Simulation summary

1. transition state of the gas-phase oxidative addition Ru(Me-amd)2(CO) + HI → RuH(Me-amd)2I(CO), singlet path, step 2 of 2; Me-amd: N,N'-dimethylacetamidinate: ωB97X-D3(BJ) abs(ν_imag) 311 1/cm, d(C–H) of the additional bond between the reactants 1.73 Å, Mayer bond order of the additional C–H bond between the two reactants 0.17, Hirshfeld fragment charge (first reactant) 0.19 e